DFT results

Cu3ScO3 in I4132 was studied in r2SCAN, where its E_f equals -1.50 eV atom⁻¹. Within r2SCAN, barium beryllium oxide (BaBe4O5) in C2 is found to have a theoretical minimum direct band gap of 4.96 eV. CsCe(BO3)F2 in P-1 was studied in r²SCAN+rVV10, where its mass per unit volume equals 4.28 g/cm3, its E_compound − E_competing phases equals 114 meV/atom and its cohesive energy equals 5.91 eV atom⁻¹. Within r²SCAN+rVV10, ScAs3Se6 in P-1 is found to have an E_f of -0.58 eV atom⁻¹.